DFT results

PBEsol predicts that the band of the antisymmetric N-H stretch of NH2 bonded to Si (one mode per cell) at the reacting site after the step NH3(g) → NH2* + H* (at two bonded surface atoms (bare Si and bare Si)) on otherwise H-covered Si(110) (1.3 nm² cell) (remark: not checked against measurements; the product may have lower forms) has an infrared intensity (per cell, field normal to the surface) of 0.0 km/mol.